DFT results

Task: estimate the HSE result for TaVP2O10 (P4mm).
Answer: average volume per atom 12 Å³ per atom